crystal; space group; case; method; V/N [A^3/atom]
rhombohedral SnIn4TeS4; No. 160; -; r2SCAN+rVV10; 28
monoclinic CaNH; No. 11; -; GGA-PBE; 12
monoclinic CuNiHf2; No. 11; no spin; GGA-PBE; 17
orthorhombic Sn2GaLa2; No. 55; -; r²SCAN; 29
rhombohedral Zr2PTe2; No. 166; -; r2SCAN+rVV10; 25
trigonal ScFeSbO6; No. 163; -; GGA-PBE; 11
orthorhombic PdLa2H4O2; No. 64; -; r²SCAN; 12
SrAlPbH; P4/nmm; -; r2SCANh; 22